gas-phase reaction RhCp(CO)(NMe3) → RhCp(CO) + NMe3; r²SCAN-D4//PBE0-D3(BJ) (remark: not checked against measurements; the program warned about an electronic state; a ground state's spin is unsure); bond dissociation enthalpy, ΔH_298 142.9 kJ mol⁻¹
Al adatom on Mo(100); PBEsol (remark: the same calculation in r2SCAN+rVV10 missed its lab check on barriers); lowest-barrier direction's hop activation energy 1.288 eV; E_a for exchange with a surface atom 1.461 eV